Computed values

HSE06+SOC predicts that holes in TiSnS3 (titanium tin sulfide) (Pnma, no. 62) has a largest ratio of power factor to scattering time at 300 K of 5.5 ×10¹⁰ W/(m K² s), a largest ratio of power factor to scattering time at 600 K of 12 ×10¹⁰ W/(m K² s) and a largest ratio of power factor to scattering time at 900 K of 18 ×10¹⁰ W/(m K² s).
HSE06+SOC predicts that holes in Sr2Si5N8 (Pmn2_1, no. 31) has a largest ratio of power factor to scattering time at 300 K of 9.9 ×10¹⁰ W/(m K² s), a largest ratio of power factor to scattering time at 600 K of 21 ×10¹⁰ W/(m K² s) and a largest ratio of power factor to scattering time at 900 K of 28 ×10¹⁰ W/(m K² s).